1. VIr on AlGaN2(10-10): DFT (r2SCAN) interfacial energy γ 1.88 J m⁻²
2. orthorhombic K₂PtS₂(011)/α-Li₃N(101̄0) interface: r2SCAN+rVV10 with HSE06 band edges valence band offset ΔE_v (positive if lower in Li₃N) -1.11 eV, conduction band offset ΔE_c (positive if lower in Li₃N) -0.71 eV
3. Hf₅Si₃ on top of Si(001), with Li segregated at the interface: DFT (r2SCAN) interfacial energy γ 0.81 J m⁻²
4. NaF(001)/Rh(001) interface: r2SCAN+rVV10 (remark: this method failed a lab check: a work of adhesion's change between two substrates) work of separation (WoS) 0.47 J m⁻², effective work of adhesion min(W_sep, 2γ_metal) 0.47 J m⁻², angle of contact 148 degrees
5. bcc Nb(110) on a monoclinic B₄C(010) substrate: r2SCAN+rVV10 with HSE06 band edges (remark: this method failed a lab check: a barrier's change between two metals on one substrate) Schottky barrier Φ_n 2.21 eV, Schottky barrier Φ_p 1.57 eV
6. β-gallia-type Al₂O₃(100)/Pd(001) interface: r2SCAN+rVV10 (remark: this method failed a lab check: a work of adhesion's change between two substrates) work of separation (WoS) 0.86 J m⁻², effective work of adhesion min(W_sep, 2γ_metal) 0.86 J m⁻², angle of contact 126 degrees [experiment: Pd on Al2O3: work of adhesion = 0.477 J/m² (polycrystal, liquid metal)]
7. bcc Nb(100) on a cubic Lu₂Ti₂O₇(100) substrate: r2SCAN+rVV10 with HSE06 band edges (remark: this method failed a lab check: a barrier's change between two metals on one substrate) Schottky barrier Φ_n 0.52 eV, Schottky barrier Φ_p 3.75 eV
8. β-Al₀.₂₅Ga₁.₇₅O₃/β-Al₀.₇₅In₀.₅Ga₀.₇₅O₃ heterojunction on a (010) β-Ga₂O₃ substrate: a dielectric-dependent hybrid + SOC (remark: this method failed a lab check: barrier for holes) valence band offset ΔE_v (positive if lower in β-Al₀.₇₅In₀.₅Ga₀.₇₅O₃) -0.016 eV
9. Pb in Al at 800 K: DFT (r2SCAN) grain boundary segregation free energy -0.914 eV, GB segregation energy at the energetically preferred site -1.320 eV, misfit volume ΔV 16.913 Å3
10. 1L-phosphorene/W(110): r2SCAN+rVV10 (remark: the sheet didn't stay whole) work of adhesion W_adh for rigid separation 4.635 J m⁻², height of the monolayer above the substrate surface 2.031 Å, contact work function 4.962 eV, sheet-induced vacuum level shift -0.583 eV
11. MoIr₃ on top of F-terminated diamond(001): r2SCAN with HSE06 band edges (remark: this method failed its lab check) Schottky barrier Φ_n 1.55 eV, Schottky barrier Φ_p 3.74 eV
12. cubic MgS(100)/tetragonal AlInAs₂(001) [zincblende (100)] interface: r2SCAN+rVV10 with HSE06 band edges valence band offset ΔE_v (positive if lower in AlInAs₂) -1.65 eV, conduction band offset ΔE_c (positive if lower in AlInAs₂) 0.79 eV